Task: estimate the r2SCAN meta-GGA result for BeCN$_2$ (Cc).
Answer: net magnetization 0.00 Bohr magnetons per atom

Q: What does r2SCAN meta-GGA give for Mn4BeAlB4 (Pmmm)?
A: The maximum local moment m$_{max}$ is 2.38 μ_B, the J$_s$ is 0.00 T, the magnitude of the spin polarisation of the Fermi-level density of states is 0.00 % and the energy gain of the FM state over the most stable alternative spin configuration is -93 meV per magnetic atom.

Q: What does r2SCAN meta-GGA give for V2PdAu2 (C2/m) (no spin)?
A: The mean atomic volume is 15.2 Å^3/atom.

Task: estimate the r2SCAN meta-GGA result for Hf2MoMn3 (P63/mmc).
Answer: D$_{calc}$ 10.62 g cm⁻³, signed distance to the hull of all other phases (positive above) 30 meV per atom, cohesion energy 4.83 eV per atom and electronic DOS g(E$_F$) 0.92 per eV per atom

Task: estimate the r2SCAN meta-GGA result for the (10-1) surface of TiVPd2Si2 (P21/m).
Answer: electron work function 4.31 eV

Task: estimate the r²SCAN+rVV10 result for BiRuO$_5$ (C2/c).
Answer: D$_{calc}$ 7.16 g cm⁻³, signed distance to the hull of all other phases (positive above) 154 meV per atom, cohesion energy 4.28 eV per atom and electronic DOS g(E$_F$) 0.36 per eV per atom

Q: What does r2SCAN meta-GGA give for ScFePt$_2$ (I4/mmm)?
A: The net magnetization is 0.78 Bohr magnetons per atom.

Task: estimate the r²SCAN+rVV10 result for SnMoN$_2$ (P$\bar{6}$m2).
Answer: ΔE$_f$ -0.33 eV per atom